Relaxed structures from a DFT study of Li on Be's site next to interstitial H in BeO (P63mc)

They can include metastable forms and reference structures, such as a clean host or a free molecule. Learned potentials proposed many of the starting structures, and made any amorphous part.

A periodic cell (Be149HLiO150, charge +1, net moment 1 μB), relaxed in HSE06:
301
Lattice="13.4213 0 0 -6.7107 11.6232 0 0 0 13.0724" pbc="T T T"
Be 2.68 1.553 0.001
Be 5.365 1.558 0.001
Be 4.024 3.877 0
Be 6.71 3.879 0
Be 9.396 3.877 -0.001
Be -2.686 6.197 0.002
Be 0 6.195 0
Be 5.368 6.2 -0.001
Be 8.052 6.199 0
Be -4.031 8.522 0.004
Be -1.344 8.522 0.003
Be 1.345 8.519 0
Be 6.71 8.523 -0.001
Be -5.373 10.85 0.001
Be -2.688 10.85 0.003
Be 0 10.85 0
O 0.001 1.549 1.645
O 2.683 1.55 1.647
O 5.367 1.555 1.645
O 8.058 1.554 1.643
O 10.74 1.551 1.643
O -1.341 3.873 1.643
O 1.343 3.872 1.643
O 4.027 3.875 1.647
O 6.711 3.876 1.647
O 9.396 3.875 1.645
O -2.684 6.197 1.646
O 0.001 6.195 1.645
O 2.686 6.198 1.644
O 5.369 6.199 1.646
O 8.053 6.199 1.647
O -4.028 8.522 1.648
O 1.347 8.52 1.644
O 4.028 8.522 1.644
O 6.711 8.523 1.646
O -5.37 10.849 1.646
O 5.371 10.848 1.643
O 2.691 10.85 1.642
O -1.339 8.524 1.652
O -2.682 10.848 1.655
O 0.003 10.849 1.652
Be 1.341 0.775 2.175
Be 4.025 0.782 2.166
Be 6.713 0.789 2.152
Be 9.401 0.78 2.166
Be 12.082 0.775 2.173
Be 0 3.099 2.174
Be 2.684 3.1 2.175
Be 5.369 3.106 2.175
Be 8.055 3.106 2.173
Be 10.739 3.101 2.173
Be -1.344 5.42 2.173
Be 1.346 5.419 2.17
Be 4.028 5.424 2.175
Be 6.712 5.426 2.177
Be 9.395 5.425 2.177
Be -2.686 7.745 2.177
Be 0.004 7.741 2.171
Be 2.69 7.744 2.172
Be 5.371 7.747 2.175
Be 8.052 7.746 2.178
Be -4.034 10.068 2.167
Be -1.341 10.067 2.166
Be 1.356 10.068 2.151
Be 4.036 10.07 2.167
Be 6.711 10.071 2.173
O 1.344 0.773 3.826
O 4.029 0.777 3.82
O 6.715 0.788 3.804
O 9.398 0.777 3.818
O 12.081 0.774 3.823
O 0.002 3.096 3.823
O 2.688 3.096 3.824
O 5.37 3.099 3.827
O 8.054 3.101 3.824
O 10.737 3.098 3.822
O -1.343 5.418 3.82
O 1.35 5.414 3.817
O 4.029 5.422 3.824
O 6.711 5.423 3.826
O 9.395 5.423 3.825
O -2.685 7.746 3.82
O 0.014 7.737 3.817
O 2.688 7.746 3.825
O 5.37 7.747 3.825
O 8.054 7.748 3.827
O -4.028 10.071 3.816
O -1.331 10.079 3.846
O 1.36 10.07 3.806
O 4.036 10.07 3.817
O 6.713 10.071 3.822
Be 0.022 10.861 4.235
Be 5.367 1.557 4.344
Be 8.061 1.56 4.334
Be 10.744 1.554 4.35
Be 0.005 6.174 4.331
Be 2.688 6.191 4.35
Be 1.347 8.513 4.333
Be 4.033 8.519 4.35
Be -5.374 10.847 4.349
Be 5.377 10.849 4.348
Be -2.695 10.852 4.282
Be 2.71 10.854 4.316
Be 0.001 1.549 4.354
Be 2.681 1.553 4.352
Be -1.342 3.869 4.352
Be 1.345 3.867 4.352
Be 4.026 3.875 4.354
Be 6.712 3.878 4.354
Be 9.398 3.877 4.353
Be -2.685 6.195 4.356
Be 5.37 6.197 4.355
Be 8.054 6.197 4.356
Be -4.025 8.517 4.353
Be -1.335 8.496 4.37
Be 6.713 8.521 4.355
O 0.217 10.977 5.92
O 0.001 1.547 6.003
O 2.687 1.546 6.006
O 5.368 1.546 6.009
O 8.059 1.546 5.999
O 10.741 1.551 6.002
O -1.345 3.861 6.001
O 1.349 3.858 6.001
O 4.026 3.872 6.004
O 6.71 3.873 6.006
O 9.393 3.869 6.003
O 0.015 6.131 5.983
O -2.689 6.182 6.005
O 2.684 6.193 6.002
O 5.368 6.197 6.004
O 8.052 6.196 6.004
O -1.316 8.417 5.968
O -4.023 8.526 6.006
O 1.334 8.528 6.006
O 4.025 8.522 6.004
O 6.711 8.522 6.005
O -5.382 10.847 6.003
O 5.376 10.848 6
O -2.767 10.882 5.971
O 2.729 10.864 5.982
H -2.068 10.302 6.305
Be 1.335 0.777 6.541
Be 9.418 0.795 6.542
Be 12.085 0.777 6.537
Be 0 3.094 6.536
Be 2.683 3.099 6.539
Be 5.364 3.119 6.541
Be 8.054 3.127 6.544
Be 10.738 3.099 6.537
Be -1.354 5.398 6.532
Be 1.356 5.392 6.536
Be 4.03 5.422 6.537
Be 6.71 5.428 6.538
Be 9.393 5.424 6.539
Be -0.009 7.614 6.477
Be -2.666 7.743 6.537
Be 2.698 7.726 6.538
Be 5.374 7.742 6.537
Be 8.052 7.74 6.538
Be 1.542 10.034 6.546
Be 4.075 10.062 6.539
Be 6.705 10.068 6.539
Be 4.017 0.828 6.57
Be 6.704 0.872 6.588
Be -4.108 10.044 6.562
Li -0.377 9.494 7.052
O 1.339 0.776 8.184
O 4.023 0.782 8.19
O 6.706 0.789 8.197
O 9.39 0.774 8.18
O 12.077 0.774 8.181
O -0.002 3.1 8.181
O 2.682 3.101 8.184
O 5.366 3.103 8.184
O 8.052 3.102 8.182
O 10.735 3.099 8.182
O -1.344 5.426 8.178
O 1.338 5.427 8.18
O 4.024 5.425 8.181
O 6.709 5.425 8.183
O 9.392 5.424 8.183
O 2.679 7.749 8.18
O 5.365 7.749 8.181
O 8.05 7.749 8.183
O -2.689 7.752 8.192
O -0.017 7.771 8.155
O -4.033 10.076 8.186
O 1.319 10.07 8.155
O 4.019 10.074 8.177
O 6.706 10.074 8.183
O -1.35 10.099 8.332
Be -0.003 1.552 8.718
Be 2.675 1.555 8.726
Be 5.356 1.565 8.738
Be 8.059 1.563 8.731
Be 10.741 1.554 8.719
Be -1.343 3.874 8.717
Be 1.338 3.874 8.718
Be 4.021 3.878 8.72
Be 6.708 3.881 8.721
Be 9.397 3.879 8.719
Be -2.689 6.199 8.718
Be -0.008 6.197 8.714
Be 2.683 6.193 8.718
Be 5.367 6.199 8.718
Be 8.051 6.2 8.719
Be -4.033 8.522 8.724
Be 1.344 8.505 8.73
Be 4.028 8.52 8.719
Be 6.709 8.523 8.718
Be -5.376 10.852 8.726
Be -2.687 10.852 8.75
Be 2.69 10.857 8.726
Be 5.37 10.851 8.72
Be -1.389 8.528 8.783
Be -0.031 10.89 8.796
O -0.003 1.551 10.36
O 2.68 1.554 10.366
O 5.366 1.553 10.372
O 8.054 1.555 10.366
O 10.735 1.55 10.36
O -1.344 3.876 10.359
O 1.339 3.877 10.36
O 4.024 3.877 10.362
O 6.709 3.876 10.362
O 9.394 3.876 10.361
O -2.687 6.199 10.363
O -0.002 6.204 10.355
O 2.682 6.201 10.359
O 5.366 6.2 10.361
O 8.051 6.2 10.362
O -4.029 8.526 10.368
O -1.348 8.514 10.399
O 1.336 8.527 10.359
O 4.023 8.524 10.359
O 6.708 8.524 10.361
O -5.374 10.85 10.365
O 2.68 10.848 10.356
O 5.365 10.849 10.359
O -2.701 10.859 10.393
O 0.012 10.864 10.403
Be 1.338 0.777 10.898
Be 4.017 0.781 10.911
Be 6.712 0.791 10.918
Be 9.396 0.779 10.897
Be 12.079 0.776 10.895
Be -0.002 3.101 10.894
Be 2.681 3.104 10.897
Be 5.366 3.107 10.9
Be 8.053 3.108 10.898
Be 10.736 3.102 10.894
Be -1.345 5.425 10.894
Be 1.34 5.425 10.893
Be 4.025 5.426 10.895
Be 6.709 5.427 10.896
Be 9.392 5.425 10.896
Be -2.695 7.743 10.913
Be -0.003 7.744 10.909
Be 2.685 7.747 10.895
Be 5.368 7.748 10.895
Be 8.049 7.749 10.897
Be -4.036 10.075 10.909
Be -1.352 10.079 10.909
Be 1.346 10.075 10.912
Be 4.028 10.072 10.894
Be 6.707 10.073 10.896
O 1.341 0.776 12.541
O 9.396 0.776 12.538
O 12.079 0.775 12.538
O -0.001 3.1 12.538
O 2.683 3.102 12.54
O 5.368 3.104 12.542
O 8.053 3.103 12.541
O 10.737 3.1 12.538
O -1.342 5.425 12.538
O 1.341 5.425 12.537
O 4.026 5.426 12.539
O 6.71 5.426 12.54
O 9.394 5.425 12.54
O 0.002 7.748 12.547
O 2.684 7.749 12.537
O 5.367 7.749 12.539
O 8.05 7.749 12.541
O 1.345 10.073 12.548
O 4.027 10.074 12.537
O 6.709 10.073 12.54
O 4.024 0.779 12.551
O 6.711 0.782 12.553
O -2.688 7.747 12.551
O -4.03 10.073 12.551
O -1.343 10.076 12.553
Be -0.001 1.551 13.071
Be 8.057 1.557 13.071
Be 10.74 1.552 13.069
Be -1.342 3.874 13.07
Be 1.341 3.874 13.07
Be 2.684 6.198 13.069
Be 4.028 8.522 13.069
Be 5.37 10.849 13.069
Be 2.69 10.85 13.069

A periodic cell (Be149HLiO150), relaxed in HSE06:
301
Lattice="13.4213 0 0 -6.7107 11.6232 0 0 0 13.0724" pbc="T T T"
Be -0.002 1.554 0.003
Be 8.05 1.552 0
Be 10.728 1.562 0.004
Be -1.342 3.877 0
Be 1.341 3.877 -0.001
Be 4.026 3.875 0.001
Be 9.393 3.877 0.001
Be -0.001 6.2 -0.001
Be 2.682 6.199 -0.001
Be 1.34 8.523 0
Be 4.022 8.523 0.003
Be 6.704 8.457 0.03
Be -0.003 10.849 0.001
Be -5.314 10.888 0.03
Be 2.669 10.85 0.004
Be 5.28 10.9 0.088
O 2.683 1.551 1.647
O 5.367 1.551 1.645
O 8.05 1.551 1.647
O -1.343 3.876 1.647
O 1.341 3.876 1.646
O 4.026 3.875 1.647
O 6.709 3.875 1.645
O 9.393 3.876 1.647
O -2.685 6.2 1.645
O -0.001 6.2 1.646
O 2.683 6.2 1.646
O 5.367 6.2 1.647
O 8.052 6.2 1.646
O -4.029 8.526 1.647
O -1.344 8.524 1.645
O 1.34 8.524 1.647
O -2.686 10.849 1.646
O -0.002 10.85 1.647
O -0.003 1.55 1.653
O 10.733 1.554 1.653
O 4.025 8.526 1.653
O 6.708 8.522 1.658
O 2.679 10.85 1.653
O -5.368 10.852 1.658
O 5.351 10.859 1.689
Be 1.342 0.783 2.189
Be 4.027 0.777 2.177
Be 6.709 0.776 2.179
Be 9.39 0.778 2.183
Be 12.073 0.791 2.202
Be -0.001 3.104 2.18
Be 2.683 3.102 2.178
Be 5.368 3.1 2.178
Be 8.051 3.101 2.179
Be 10.734 3.105 2.181
Be -1.343 5.426 2.178
Be 1.34 5.425 2.178
Be 4.024 5.424 2.178
Be 6.709 5.423 2.177
Be 9.395 5.425 2.177
Be -2.684 7.749 2.176
Be -0.002 7.749 2.178
Be 2.68 7.748 2.18
Be 5.362 7.745 2.189
Be 8.056 7.746 2.186
Be -4.022 10.072 2.186
Be -1.343 10.073 2.177
Be 1.337 10.073 2.181
Be 4.01 10.071 2.202
Be 6.708 10.075 2.202
O 1.342 0.776 3.831
O 4.027 0.776 3.822
O 6.71 0.776 3.824
O 9.393 0.776 3.827
O 12.077 0.779 3.839
O -0.001 3.102 3.825
O 2.684 3.101 3.823
O 5.368 3.1 3.823
O 8.052 3.1 3.824
O 10.736 3.101 3.826
O -1.342 5.425 3.824
O 1.341 5.425 3.824
O 4.025 5.424 3.823
O 6.71 5.423 3.822
O 9.395 5.425 3.823
O -2.684 7.749 3.822
O -0.001 7.749 3.824
O 2.682 7.748 3.825
O 5.368 7.749 3.831
O 8.052 7.749 3.828
O -4.027 10.075 3.828
O -1.342 10.073 3.823
O 1.34 10.073 3.826
O 4.022 10.073 3.839
O 6.71 10.074 3.836
Be 0 1.555 4.362
Be 2.687 1.553 4.356
Be 5.369 1.551 4.356
Be 8.051 1.551 4.359
Be 10.732 1.554 4.363
Be -1.343 3.877 4.358
Be 1.342 3.876 4.357
Be 4.026 3.875 4.355
Be 6.71 3.874 4.356
Be 9.394 3.875 4.357
Be -2.684 6.199 4.356
Be -0.001 6.2 4.357
Be 2.683 6.199 4.357
Be 5.368 6.195 4.356
Be 8.052 6.196 4.355
Be -4.024 8.522 4.356
Be -1.342 8.524 4.356
Be 1.34 8.523 4.358
Be 4.022 8.521 4.362
Be 6.71 8.523 4.368
Be -5.368 10.849 4.368
Be -0.001 10.849 4.357
Be 5.367 10.849 4.372
Be -2.681 10.851 4.355
Be 2.679 10.851 4.363
O 0 1.555 6.001
O 2.689 1.553 5.997
O 5.37 1.55 6.002
O 8.053 1.55 6.004
O 10.734 1.552 6.004
O -1.342 3.875 6.003
O 1.342 3.876 6.002
O 4.027 3.874 5.999
O 6.711 3.873 6.002
O 9.395 3.873 6.001
O -2.683 6.198 6.001
O 0 6.199 6.002
O 2.683 6.198 6.002
O 5.368 6.193 5.997
O 8.054 6.193 5.997
O -4.021 8.521 5.995
O -1.341 8.523 6.001
O 1.341 8.523 6.003
O 4.022 8.521 6.001
O 6.711 8.525 6.015
O -5.369 10.847 6.015
O 0.001 10.849 6.001
O 5.372 10.846 6.019
O -2.679 10.851 5.996
O 2.681 10.85 6.004
Be 1.346 0.786 6.527
Be 4.029 0.776 6.534
Be 6.711 0.775 6.536
Be 9.393 0.776 6.539
Be 12.079 0.782 6.534
Be 0 3.103 6.537
Be 2.686 3.102 6.533
Be 5.369 3.099 6.535
Be 8.053 3.099 6.536
Be 10.737 3.101 6.536
Be -1.341 5.424 6.535
Be 1.342 5.425 6.535
Be 4.025 5.422 6.533
Be 6.711 5.421 6.534
Be 9.397 5.421 6.533
Be -2.681 7.747 6.534
Be 0 7.748 6.535
Be 2.681 7.747 6.537
Be 5.361 7.741 6.527
Be 8.062 7.741 6.525
Be -4.015 10.07 6.525
Be -1.338 10.073 6.533
Be 1.34 10.073 6.536
Be 4.02 10.07 6.534
Be 6.714 10.072 6.565
O 1.352 0.802 8.16
O 4.031 0.777 8.18
O 6.713 0.774 8.182
O 9.395 0.775 8.185
O 12.075 0.791 8.172
O 0.001 3.104 8.182
O 2.687 3.107 8.177
O 5.369 3.099 8.18
O 8.054 3.098 8.182
O 10.738 3.103 8.18
O -1.34 5.424 8.181
O 1.341 5.425 8.181
O 4.021 5.418 8.177
O 6.712 5.42 8.18
O 9.402 5.417 8.177
O -2.678 7.745 8.179
O 0.001 7.747 8.181
O 2.68 7.746 8.182
O 5.35 7.727 8.16
O 8.073 7.727 8.158
O -3.997 10.067 8.158
O -1.332 10.071 8.177
O 1.339 10.071 8.18
O 4.011 10.069 8.172
O 6.718 10.07 8.237
Be 0.002 1.555 8.714
Be 2.695 1.566 8.715
Be 5.372 1.551 8.714
Be 8.053 1.55 8.716
Be 10.732 1.56 8.719
Be -1.341 3.876 8.715
Be 1.343 3.877 8.714
Be 4.027 3.874 8.714
Be 6.712 3.871 8.714
Be 9.397 3.873 8.715
Be -2.681 6.197 8.714
Be 0 6.199 8.714
Be 2.682 6.197 8.714
Be 5.36 6.182 8.715
Be 8.063 6.182 8.715
Be 6.711 8.421 8.691
Be -4.02 8.52 8.709
Be -1.339 8.522 8.714
Be 1.341 8.522 8.715
Be 4.023 8.519 8.714
Be -2.664 10.848 8.715
Be 0.003 10.847 8.715
Be 2.673 10.847 8.719
Be -5.279 10.899 8.691
Be 5.307 10.884 8.708
Li 6.76 10.046 10.103
O 6.71 8.337 10.3
O -5.207 10.943 10.3
O 5.259 10.912 10.339
O 0.002 1.55 10.36
O 2.707 1.584 10.359
O 5.376 1.553 10.36
O 8.051 1.551 10.362
O 10.724 1.572 10.364
O -1.341 3.877 10.362
O 1.342 3.878 10.361
O 4.027 3.874 10.36
O 6.712 3.867 10.36
O 9.398 3.871 10.361
O -2.681 6.198 10.36
O 0 6.199 10.36
O 2.681 6.198 10.361
O 5.35 6.163 10.359
O 8.072 6.163 10.359
O -4.027 8.524 10.354
O -1.339 8.521 10.36
O 1.341 8.522 10.362
O 4.027 8.523 10.36
O -2.643 10.85 10.359
O 0.004 10.848 10.361
O 2.659 10.849 10.364
Be 1.37 0.783 10.874
Be 4.034 0.779 10.886
Be 6.712 0.775 10.892
Be 9.391 0.777 10.892
Be 12.063 0.778 10.886
Be 0.001 3.097 10.891
Be 2.689 3.11 10.893
Be 5.369 3.099 10.891
Be 8.054 3.099 10.892
Be 10.736 3.105 10.894
Be -1.341 5.425 10.892
Be 1.34 5.425 10.892
Be 4.02 5.415 10.893
Be 6.711 5.416 10.886
Be 9.402 5.415 10.893
Be 0 7.747 10.892
Be 2.687 7.749 10.891
Be 5.376 7.721 10.875
Be 8.045 7.724 10.875
Be -2.688 7.751 10.888
Be -4.009 10.093 10.875
Be -1.33 10.072 10.893
Be 1.336 10.072 10.894
Be 4.016 10.087 10.886
H 6.484 10.204 11.758
O 1.343 0.778 12.542
O 4.026 0.776 12.539
O 6.71 0.775 12.541
O 9.392 0.777 12.544
O -0.001 3.099 12.541
O 2.683 3.104 12.543
O 5.367 3.1 12.54
O 8.052 3.101 12.541
O 10.736 3.104 12.544
O -1.342 5.426 12.54
O 1.34 5.426 12.54
O 4.022 5.423 12.543
O 6.709 5.424 12.539
O 9.397 5.424 12.542
O -0.001 7.748 12.54
O 5.367 7.747 12.543
O 8.047 7.75 12.542
O -2.688 7.751 12.538
O 2.684 7.75 12.541
O -4.03 10.079 12.542
O -1.341 10.072 12.542
O 1.337 10.072 12.544
O 12.071 0.776 12.556
O 4.021 10.08 12.556
O 6.679 10.092 12.69
Be 2.688 1.558 13.07
Be 5.368 1.551 13.07
Be 6.71 3.874 13.07
Be -2.684 6.201 13.071
Be 5.363 6.192 13.07
Be 8.055 6.194 13.069
Be -4.029 8.525 13.068
Be -1.344 8.523 13.071
Be -2.679 10.85 13.069

A periodic cell (Be149HLiO150, charge -2), relaxed in HSE06:
301
Lattice="13.4213 0 0 -6.7107 11.6232 0 0 0 13.0724" pbc="T T T"
Be 5.366 1.549 0.002
Be 8.055 1.549 0.004
Be 10.737 1.548 -0.001
Be -1.34 3.874 0
Be 4.024 3.873 0.002
Be 9.396 3.872 0.003
Be -2.686 6.199 0
Be 0 6.199 0.004
Be 2.686 6.198 0.001
Be 5.369 6.202 0.004
Be 8.051 6.201 0.003
Be -4.026 8.526 0
Be -1.343 8.525 0.004
Be 1.342 8.524 0.002
Be 4.026 8.524 0.003
Be 6.709 8.526 -0.001
Be 2.684 10.849 0.003
Be 5.369 10.849 -0.001
Be -0.001 10.851 0.001
O 0 1.549 1.644
O 2.682 1.549 1.642
O 5.365 1.54 1.644
O 8.053 1.541 1.648
O 10.739 1.544 1.641
O -1.336 3.876 1.642
O 1.34 3.876 1.644
O 4.016 3.877 1.644
O 6.707 3.873 1.641
O 9.401 3.874 1.646
O -2.68 6.202 1.643
O 0 6.201 1.649
O 2.68 6.201 1.647
O 5.361 6.204 1.648
O 8.055 6.205 1.646
O -4.022 8.529 1.642
O -1.341 8.524 1.649
O 1.341 8.523 1.648
O 4.023 8.525 1.648
O 6.706 8.529 1.641
O -5.369 10.849 1.644
O -2.685 10.846 1.644
O -0.001 10.844 1.647
O 2.683 10.845 1.648
O 5.368 10.848 1.645
Be 1.342 0.775 2.179
Be 4.026 0.774 2.179
Be 6.711 0.775 2.185
Be 9.392 0.776 2.185
Be 12.078 0.774 2.18
Be 0 3.1 2.179
Be 2.682 3.1 2.179
Be 5.364 3.097 2.168
Be 8.049 3.099 2.178
Be 10.742 3.096 2.171
Be -1.345 5.425 2.185
Be 1.341 5.425 2.183
Be 4.026 5.425 2.185
Be 6.708 5.422 2.178
Be 9.396 5.425 2.18
Be -2.685 7.746 2.185
Be -0.001 7.748 2.184
Be 2.683 7.748 2.184
Be 5.368 7.747 2.185
Be 8.052 7.755 2.171
Be -4.026 10.073 2.179
Be -1.342 10.073 2.183
Be 1.341 10.074 2.184
Be 4.025 10.073 2.183
Be 6.709 10.073 2.18
O 1.34 0.774 3.822
O 4.016 0.768 3.817
O 6.707 0.77 3.819
O 9.399 0.773 3.822
O 12.083 0.771 3.821
O 0.003 3.096 3.82
O 2.673 3.095 3.817
O 5.343 3.085 3.793
O 8.05 3.096 3.806
O 10.759 3.085 3.794
O -1.342 5.422 3.824
O 1.339 5.424 3.824
O 4.02 5.424 3.819
O 6.706 5.424 3.806
O 9.397 5.426 3.803
O -0.002 7.748 3.826
O 2.682 7.749 3.825
O -2.687 7.75 3.824
O 5.368 7.754 3.822
O 8.051 7.776 3.794
O -4.028 10.078 3.82
O -1.344 10.072 3.824
O 1.341 10.072 3.825
O 4.026 10.074 3.824
O 6.709 10.08 3.821
Be 9.41 3.864 4.334
Be 8.051 6.218 4.334
Be -0.001 1.549 4.359
Be 2.683 1.549 4.359
Be 5.364 1.546 4.355
Be 10.737 1.549 4.36
Be 8.05 1.562 4.386
Be -1.342 3.873 4.358
Be 1.34 3.874 4.359
Be 4.021 3.873 4.355
Be 6.687 3.861 4.351
Be -2.7 6.19 4.393
Be -0.006 6.196 4.365
Be 2.688 6.196 4.365
Be 5.377 6.192 4.386
Be -4.028 8.525 4.358
Be -1.348 8.52 4.365
Be 1.341 8.523 4.363
Be 4.029 8.521 4.364
Be 6.71 8.525 4.36
Be -5.369 10.848 4.359
Be -2.686 10.848 4.359
Be 5.368 10.848 4.36
Be -0.001 10.853 4.365
Be 2.683 10.853 4.364
O 6.599 3.81 5.931
O 9.498 3.823 5.913
O 8.06 6.315 5.913
O 0.003 1.548 6.002
O 2.678 1.546 6.001
O 5.348 1.514 5.982
O 8.053 1.525 5.992
O 10.752 1.532 6
O -1.317 3.871 5.997
O 1.336 3.875 6
O 3.985 3.876 5.982
O -2.676 6.204 6.008
O 0.001 6.201 6.004
O 2.674 6.203 6.003
O 5.347 6.212 5.992
O -4.017 8.547 5.997
O -1.341 8.524 6.004
O 1.339 8.523 6.004
O 4.019 8.529 6.001
O 6.702 8.547 6
O -2.687 10.843 6
O -0.002 10.839 6.003
O 2.685 10.84 6.001
O 5.368 10.848 6.003
O -5.369 10.852 6.002
Be 1.342 0.775 6.537
Be 4.027 0.767 6.538
Be 6.724 0.795 6.532
Be 9.377 0.789 6.537
Be 12.078 0.771 6.537
Be 0.003 3.103 6.537
Be 2.677 3.104 6.538
Be 5.325 3.075 6.533
Be 10.758 3.09 6.525
Be -1.369 5.429 6.534
Be 1.341 5.426 6.535
Be 4.05 5.426 6.532
Be -2.694 7.724 6.534
Be -0.004 7.747 6.535
Be 2.685 7.747 6.535
Be 5.371 7.727 6.537
Be 8.055 7.772 6.525
Be -4.022 10.074 6.537
Be -1.341 10.072 6.535
Be 1.341 10.076 6.535
Be 4.022 10.071 6.536
Be 6.707 10.075 6.537
Be 8.064 3.296 6.63
Be 6.886 5.336 6.63
Be 9.183 5.302 6.611
H 8.033 4.638 7.109
O 5.234 3.022 8.125
O 4.007 0.746 8.183
O 9.425 0.726 8.186
O 1.339 0.773 8.183
O 6.708 0.762 8.183
O 12.088 0.771 8.184
O 8.218 2.959 8.206
O 0.005 3.099 8.185
O 2.649 3.097 8.183
O 10.783 3.096 8.183
O -1.328 5.428 8.19
O 1.339 5.426 8.184
O 4.013 5.429 8.183
O 6.671 5.638 8.206
O 0.001 7.75 8.185
O -2.674 7.76 8.19
O 2.678 7.752 8.185
O 5.341 7.8 8.186
O 8.072 7.791 8.183
O -4.025 10.079 8.185
O -1.342 10.071 8.184
O 1.341 10.067 8.185
O 4.027 10.074 8.184
O 6.712 10.084 8.184
O 9.441 5.451 8.271
Be 8.08 1.522 8.717
Be 10.736 1.55 8.706
Be 0.001 1.551 8.711
Be 2.686 1.551 8.707
Be 5.358 1.563 8.696
Be -1.336 3.877 8.713
Be 1.339 3.875 8.714
Be 4.032 3.859 8.696
Li 6.731 3.887 8.693
Be 9.404 3.851 8.733
Be -2.672 6.206 8.727
Be 0.002 6.198 8.712
Be 2.689 6.194 8.709
Be 5.358 6.237 8.717
Be 8.036 6.219 8.733
Be -4.021 8.528 8.712
Be -1.342 8.526 8.712
Be 1.34 8.523 8.713
Be 4.02 8.535 8.714
Be 6.71 8.523 8.706
Be -5.367 10.849 8.711
Be -2.686 10.846 8.714
Be 2.69 10.838 8.714
Be 5.368 10.849 8.712
Be -0.002 10.855 8.709
O 2.684 1.55 10.361
O 5.367 1.547 10.365
O 8.056 1.528 10.386
O 10.74 1.547 10.365
O 0.001 1.55 10.363
O -1.335 3.877 10.369
O 1.341 3.877 10.366
O 4.023 3.875 10.365
O 9.408 3.871 10.393
O -2.666 6.21 10.386
O 0.004 6.202 10.366
O 2.679 6.202 10.365
O 5.351 6.214 10.386
O 8.056 6.213 10.393
O -4.021 8.529 10.369
O -1.338 8.527 10.366
O 1.341 8.523 10.365
O 4.02 8.529 10.369
O 6.709 8.528 10.365
O -5.368 10.85 10.363
O -2.683 10.846 10.366
O -0.001 10.843 10.365
O 2.685 10.84 10.369
O 5.368 10.848 10.364
O 6.712 3.876 10.521
Be 1.345 0.777 10.889
Be 4.034 0.781 10.886
Be 6.71 0.78 10.89
Be 9.392 0.774 10.895
Be 12.077 0.776 10.889
Be 0.001 3.102 10.892
Be 2.693 3.104 10.886
Be 5.387 3.111 10.899
Be 8.038 3.104 10.9
Be 10.736 3.101 10.897
Be -1.339 5.426 10.897
Be 1.345 5.426 10.892
Be 4.031 5.422 10.89
Be 6.707 5.41 10.9
Be 9.395 5.424 10.891
Be 0 7.749 10.893
Be 2.684 7.748 10.893
Be 5.366 7.747 10.895
Be 8.053 7.748 10.897
Be -2.681 7.751 10.897
Be -4.024 10.074 10.892
Be -1.34 10.075 10.892
Be 1.341 10.075 10.893
Be 4.024 10.073 10.895
Be 6.71 10.072 10.889
O 1.341 0.775 12.539
O 4.022 0.771 12.54
O 6.708 0.771 12.546
O 9.4 0.768 12.547
O 12.082 0.773 12.539
O 0.002 3.098 12.541
O 2.679 3.098 12.54
O 10.747 3.096 12.548
O -1.337 5.424 12.546
O 1.341 5.425 12.543
O 4.022 5.424 12.546
O 9.398 5.426 12.55
O 0 7.749 12.544
O 2.683 7.75 12.544
O -2.682 7.754 12.546
O 5.365 7.758 12.547
O 8.054 7.76 12.548
O -4.027 10.077 12.541
O -1.342 10.073 12.543
O 1.342 10.072 12.544
O 4.027 10.074 12.545
O 6.711 10.077 12.539
O 5.35 3.089 12.568
O 8.068 3.088 12.571
O 6.708 5.444 12.571
Be 0 1.55 13.07
Be 2.685 1.551 13.068
Be 1.343 3.874 13.07
Be 6.711 3.875 13.056
Be -5.369 10.849 13.07
Be -2.684 10.85 13.07
